First-principles data

Mn3Ir2Pt10Ga in P4mm, #99, middle dopant pair
functional: HSEsol
DOS within ~0.4 eV of EF: 0.498 states/eV per atom
spin polarisation of the electronic states near the Fermi level: 12.24 %
total magnetization of the cell: 13.81 Bohr magnetons
largest single-site spin moment (m_max): 4.335 Bohr magnetons

AlB3N3As in Pm, S substituting for N (site 3 of 3), 1 in 12
functional: vdW-DF-cx
DOS within ~0.4 eV of EF: 0.179 states/eV per atom

dicalcium cuprate (Ca2CuO3) in Immm, #71, substitutional hydrogen on the oxygen site (next to 1 Cu), with 3.7% hydrogen
functional: LDA
DOS within ~0.4 eV of EF: 0.146 states/eV per atom

Zr5AgSn3 in P6_3/mcm, #193, substitutional gallium on the tin site, with 16.7% gallium
functional: rMGGAC
DOS within ~0.4 eV of EF: 0.650 states/eV per atom

Ta4NiPt3Si4 in P-43m
functional: PBEsol
DOS within ~0.4 eV of EF: 0.866 states/eV per atom

Ti2MnRh2AuAlGa in I2_12_12_1, #24
functional: r²SCAN+rVV10
DOS within ~0.4 eV of EF: 0.376 states/eV per atom
energy relative to the composition-weighted average of Ti2MnRh2AuGa2 and Ti2MnRh2AuAl2 in their P-4m2 forms: -0.562 meV per atom

W3Si5C8 in Pm, #6, substitutional tin on the carbon site (site 6 of 8), 1 of 16 replaced
functional: r²SCAN+SOC
remark: doubtful: the cells may differ in a second way, such as a distortion that only some of them made, so their differences needn't come from the stated change
DOS within ~0.4 eV of EF: 0.273 states/eV per atom

Pt9CuSn2 in P4/mmm, #123
functional: r2SCAN
DOS within ~0.4 eV of EF: 0.720 states/eV per atom

TaNbW2Se8 in P3m1, neutral W vacancy (site 1 of 2), 36-atom cell
functional: PBEsol
DOS within ~0.4 eV of EF: 0.617 states/eV per atom

barium disilicide (BaSi2) in P6/mmm, #191
functional: r²SCAN-L
DOS within ~0.4 eV of EF: 0.549 states/eV per atom

Ti3AuH3 in Pm-3n, #223, substitutional tungsten on the titanium site, 1 of 12 replaced
functional: r²SCAN+D3(BJ)-ATM
DOS within ~0.4 eV of EF: 0.511 states/eV per atom

V3WAl2C2 in P3m1, #156
functional: r2SCAN
DOS within ~0.4 eV of EF: 0.552 states/eV per atom

BaSrRhGe in R3m, #160
functional: r²SCAN+SOC
DOS within ~0.4 eV of EF: 0.890 states/eV per atom

Mn2TiCrTe6 in R3, #146, substitutional bismuth on the manganese site (next to 6 Te and 1 Ti), 1 of 8 replaced
functional: r2SCAN
DOS within ~0.4 eV of EF: 0.472 states/eV per atom
spin polarisation of the electronic states near the Fermi level: 5.72 %
total magnetization of the cell: 7.582 Bohr magnetons
largest single-site spin moment (m_max): 4.288 Bohr magnetons

Nb3Si2 in P4/mbm, Mn substituting for Nb (6-fold site), 1 in 18
functional: PBEsol
DOS within ~0.4 eV of EF: 0.583 states/eV per atom
spin polarisation of the electronic states near the Fermi level: -1.62 %
total magnetization of the cell: 3.388 Bohr magnetons
largest single-site spin moment (m_max): 2.657 Bohr magnetons

Mg2VO4 in Fd-3m, Cl substituting for O, 1 in 16
functional: PBEsol+U
DOS within ~0.4 eV of EF: 0.150 states/eV per atom
spin polarisation of the electronic states near the Fermi level: 100 %
total magnetization of the cell: 5 Bohr magnetons
largest single-site spin moment (m_max): 1.840 Bohr magnetons

Tl2TcF6 in P-3m1, #164
functional: r2SCAN
remark: doubtful: the average over energy may be far from the value at the Fermi level itself, and can even change the other way
DOS within ~0.4 eV of EF: 0.927 states/eV per atom

NbWS4 in R3m, As substituting for S (site 3 of 8), 1 in 24
functional: rVV10
remark: doubtful: it relaxed to a cell whose proportions differ from the given one's by over 8%
DOS within ~0.4 eV of EF: 0.407 states/eV per atom

TaNbW2Co12 in P3m1, #156
functional: SOGGA
DOS within ~0.4 eV of EF: 0.936 states/eV per atom

barium monosilicide (BaSi) in Pnma, #62, neutral silicon vacancy defect, simulation box of 32 atoms
functional: PBEsol+D3
DOS within ~0.4 eV of EF: 0.535 states/eV per atom

RhIr2Te6 in C2/m, #12, substitutional bismuth on the tellurium site (next to 3 Ir), with 8.33% bismuth
functional: PBEsol
DOS within ~0.4 eV of EF: 0.372 states/eV per atom

Hf2Ta5MoC6 in P1, neutral Mo-on-Hf antisite (site 2 of 2), 28-atom cell
functional: PBEsol
DOS within ~0.4 eV of EF: 0.353 states/eV per atom

TiTaWRu in P4mm, #99
functional: HSE12
DOS within ~0.4 eV of EF: 0.404 states/eV per atom

Ba8Rh3Ag in R-3m, #166, neutral barium vacancy defect (next to 3 Rh), simulation box of 24 atoms
functional: optB88-vdW
DOS within ~0.4 eV of EF: 0.707 states/eV per atom